Computed values

With r2SCAN+U, we obtain for Ag3PuI2F6 (space group C2/m) a principal component of the electric field gradient at the iodine site of 22.3 ×10²¹ V/m², a η_Q(I) of 0.74, an I quadrupolar coupling magnitude of 372 MHz and a highest nuclear quadrupole resonance frequency of iodine of 103 MHz.